CrB-type YGe by r²SCAN+D3(BJ) -> ΔHf -1.03 eV per atom
La4RuIr (Cmmm) by r2SCAN -> ΔHf -0.49 eV per atom
Sr2ScBiO6 (No. 148) by HSE06 -> ΔHf -2.52 eV per atom
Nb6PtAl (No. 200) by r²SCAN+rVV10 (remark: doubtful: it includes the strain energy of another functional's geometry) -> ΔHf -0.34 eV per atom